| Crystal | Symmetry | System | Theory | DOS within ~0.4 eV of EF [states/eV per atom] |
|---|---|---|---|---|
| trigonal Ti3CAsN | P-3m1, no. 164 | N_As (q = 0), 48-atom cell | r²SCAN+SOC | 0.381 |
| trigonal La3FeAl3Si2 | P31m, no. 157 | - | WC | 0.595 |